Al1 Pt3 Si4 Y2 (space group P-4m2) by r²SCAN (remark: doubtful) → density of states within about 0.4 eV of the Fermi level 0.253 states/eV per atom
Bi2 La1 Sn1 (space group P4/mmm), neutral native Sn interstitial, 32-atom cell by r²SCAN → density of states within about 0.4 eV of the Fermi level 0.495 states/eV per atom
Nb2 Pd1 S6 (space group C2/m), neutral Nb-site vacancy, 27-atom cell by r²SCAN → density of states within about 0.4 eV of the Fermi level 0.221 states/eV per atom
Ti5V7 (space group P-3m1) by HSE12s → density of states within about 0.4 eV of the Fermi level 1.620 states/eV per atom
Ga1 Ir2 Zn1 (space group Fm-3m), Si replacing Ga, 1 in 8 by GGA-PBEsol → density of states within about 0.4 eV of the Fermi level 0.272 states/eV per atom
Ca1 O6 Pt1 Ra2 (space group Fm-3m), N replacing O, 1 in 24 by r²SCAN → density of states within about 0.4 eV of the Fermi level 0.637 states/eV per atom
Mo3 Ru1 (space group Pm-3n), neutral Mo-on-Ru antisite, 32-atom cell by HSE → density of states within about 0.4 eV of the Fermi level 0.809 states/eV per atom
B2 cobalt aluminide (space group Pm-3m) by r2SCAN+rVV10 → density of states within about 0.4 eV of the Fermi level 0.438 states/eV per atom
Ba1 Ca1 N4 (space group C2), C replacing N (site 2 of 2), 1 in 16 by HSE → density of states within about 0.4 eV of the Fermi level 0.312 states/eV per atom
Au1 Bi3 Cu5 Sn3 (space group P3m1), Ni replacing Cu (site 1 of 5), 1 in 15 by GGA-PBEsol → density of states within about 0.4 eV of the Fermi level 0.400 states/eV per atom
Al1 Ni1 Pd1 Rh1 (space group F-43m), neutral Pd-on-Al antisite, 32-atom cell by r²SCAN → density of states within about 0.4 eV of the Fermi level 0.689 states/eV per atom, spin polarisation near the Fermi level -61.71 %, largest spin moment on one atom 1.023 μB
VRh (space group P4/mmm) by r²SCAN → density of states within about 0.4 eV of the Fermi level 1.019 states/eV per atom
Pd4 Zr3 (space group R-3), Ni replacing Pd (site 2 of 3), 1 in 16 by r2SCAN+rVV10 → density of states within about 0.4 eV of the Fermi level 0.713 states/eV per atom
Hf1 Te4 Ti1 (space group Imma), Sc replacing Hf, 1 in 4 by r²SCAN → density of states within about 0.4 eV of the Fermi level 0.289 states/eV per atom
Ba4 O12 Sc2 Sn1 Ta1 (space group I4/mmm) by GGA-PBEsol → density of states within about 0.4 eV of the Fermi level 0.521 states/eV per atom, shear modulus (Hill average) 85.84 GPa, Young's modulus (Hill average) 215.5 GPa, highest zone-centre vibration of the computed cell 785.8 cm⁻¹, energy of mixing from Ba2ScSnO6 and Ba2ScTaO6 in the P4/mmm structure -17.34 meV/atom, Poisson's ratio (Hill average) 0.255
Ir3 Si1 (space group I4/mcm), Bi replacing Si, 25% Bi by SG4 (remark: doubtful: the average over energy may be far from the value at the Fermi level itself, and can even change the other way) → density of states within about 0.4 eV of the Fermi level 0.566 states/eV per atom
Al1 Pd6 (space group R-3) by GGA-PBEsol → density of states within about 0.4 eV of the Fermi level 1.029 states/eV per atom
Mo5 Ta4 (space group I4/mmm), Nb replacing Ta, 1 in 12 by LDA → density of states within about 0.4 eV of the Fermi level 0.681 states/eV per atom
hafnium lead carbide MAX phase, Si replacing C, 1 in 8 by optB88-vdW → density of states within about 0.4 eV of the Fermi level 0.391 states/eV per atom
C1 N1 Sc3 Sn1 (space group P-3m1) by GGA-PBEsol → density of states within about 0.4 eV of the Fermi level 0.342 states/eV per atom
Ge6 Si1 Sn1 (space group R3m), Al replacing Ge (site 1 of 6), 1 in 24 by LDA → density of states within about 0.4 eV of the Fermi level 0.130 states/eV per atom
Hg1 Pb2 Sn3 Te6 (space group P-1), neutral Sn-site vacancy (site 1 of 2), 36-atom cell by GGA-PBEsol → density of states within about 0.4 eV of the Fermi level 0.356 states/eV per atom
C1 Fe2 P1 Sc1 (space group Cmcm) by GGA-PBEsol → density of states within about 0.4 eV of the Fermi level 0.594 states/eV per atom
L12 TaRh3, Pd replacing Ta, 1 in 8 by r2SCAN+SOC → density of states within about 0.4 eV of the Fermi level 0.762 states/eV per atom
CoPdAu2In (space group P3m1), Hg substituting for In, 1 in 6 by HSEsol → density of states within about 0.4 eV of the Fermi level 0.360 states/eV per atom, net spin moment of the cell 0.050 μB, largest spin moment on one atom 2.174 μB
Bi1 Cu1 Mg14 (space group P-6m2) by HSE → density of states within about 0.4 eV of the Fermi level 0.367 states/eV per atom
As1 Nb3 P3 Ta1 (space group Cm) by vdW-DF3-opt1 → density of states within about 0.4 eV of the Fermi level 0.256 states/eV per atom
ZrTiSe4 (space group P2/m), Al substituting for Ti, 1 in 4 by vdW-DF-C09 → density of states within about 0.4 eV of the Fermi level 0.227 states/eV per atom
NiAs-type AlP (space group P63/mmc), (11-20) surface, 7.2 Å film by LDA → density of states within about 0.4 eV of the Fermi level 0.242 states/eV per atom
Pd3Se4 (space group R-3m), S substituting for Se (site 1 of 2), 1 in 16 by r²SCAN → density of states within about 0.4 eV of the Fermi level 0.377 states/eV per atom
In1 Mg1 Ni2 (space group P4/mmm) by r²SCAN → density of states within about 0.4 eV of the Fermi level 0.539 states/eV per atom
Cu3 Sb1 Se4 (space group P-43m), neutral Sb-site vacancy, 32-atom cell by GGA-PBEsol → density of states within about 0.4 eV of the Fermi level 0.588 states/eV per atom